First-principles data

crystal & space group & functional & enthalpy of formation [eV/atom] \\
\hline
LiBeN & P63/mmc & r²SCAN+rVV10 & -0.99 \\
HfTa15O35 & Amm2 & GGA-PBEsol & -2.78 \\
antimony sulfobromide & Pnma & r²SCAN+D4 & -0.51 \\
LaIrGe & P-6m2 & r²SCAN & -0.87 \\
AgGaSeS & Pmm2 & HSE06 & -0.57 \\
aluminum potassium sulfate & P-3 & r²SCAN & -2.06 \\
Rb6OSe2 & P-3m1 & HSE06+D3 & -1.21 \\
Sr2AgZn3 & Imm2 & r²SCAN & -0.25 \\